At the DFT (LDA) level, Pb2Sn4TeSe5 [C2] (remark: doubtful: it includes the strain energy of another functional's geometry) shows a mixing energy relative to PbSn2Te3 and PbSn2Se3 in the Immm structure of 11.41 meV per atom. According to PBE0+SOC, PbSn2Te2Se [C2] (remark: doubtful: it includes the strain energy of another functional's geometry) has a mixing energy relative to PbSn2Te3 and PbSn2Se3 in the Immm structure of -11.85 meV per atom.